Simulation summary

We ran GLLB-SC on NaLi$_{3}$C$_{2}$O$_{6}$ (C2/m) (at 4 GPa) and found that its mean electron mass is 2.17 electron masses.

We ran PW91 on Ge2SSe (P21/m) (+2.4% biaxial strain in the (001) plane) and found that its mean electron mass is 0.28 electron masses.

We ran GGA-PBE on Lu$_{3}$C$_{2}$I (P$\bar{3}$m1) and found that its mean electron mass is 0.27 electron masses.

We ran GGA-PBEsol on Sn$_{5}$O$_{6}$ (tin oxide) (P2$_{1}$/c) and found that its mean electron mass is 0.61 electron masses.

When SnGe3O8 (Immm) (+2.4% uniaxial strain along [010]) is calculated with GGA-PBEsol, the mean electron mass is 0.20 electron masses.

When SnSSe (Cm) (+2% uniaxial strain along [010]) is calculated with PBE+D3(BJ), the mean electron mass is 0.32 electron masses.

We ran GLLB-SC on Ba3TiO5 (I4/mcm) and found that its mean electron mass is 1.34 electron masses.

When Ca$_{2}$AlTaO$_{6}$ (calcium aluminum tantalum oxide) (I4/m) is calculated with DFT-LDA, the mean electron mass is 1.25 electron masses.

When zircon-type ScPO$_{4}$ (I4$_{1}$/amd) is calculated with GGA-PBE (remark: doubtful), the mean electron mass is 2.61 electron masses.

When ScInGa$_{2}$O$_{6}$ (scandium indium gallium oxide) (R3) (+1.5% biaxial strain in the (0001) plane, other dimensions held) is calculated with GGA-PBEsol, the mean electron mass is 0.29 electron masses.

We ran PBE+D3(BJ) on MoSSe (P3m1) (+0.75% biaxial strain in the (0001) plane) and found that its mean electron mass is 0.61 electron masses.

We ran WC on ScIn$_{3}$O$_{6}$ (scandium indium oxide) (R$\bar{3}$) and found that its mean electron mass is 0.24 electron masses.